Computed values

An O atom (bonded to 2 In and 1 Ga at 1.81 to 2.10 Å) in InGaZnO₄ (amorphous, low density, 4.75 g/cm³) (pristine, quenched model 6) was studied in LAK on r2SCAN geometries (remark: such values missed their lab check; a learned potential made the glass), where its ¹⁷O quadrupolar coupling constant C_Q equals 3.97 MHz.